{"compound": "Ba2ZrTiO6", "space_group": "P4/mmm", "system": "+3% uniaxial strain along [110]", "method": "PET-OMat-S+D3(BJ) (machine-learned potential)", "energy relative to the unstrained cell [meV/atom]": 9.368, "uniaxial stress, positive in tension [GPa]": 7.118}
{"compound": "BaTiO3", "space_group": "Amm2, No. 38", "system": "+2.4% biaxial strain in the (001) plane", "method": "rigid-ion Morse (force field)", "remark": "doubtful", "energy relative to the unstrained cell [meV/atom]": 15.11, "mean in-plane stress, positive in tension [GPa]": 7.598}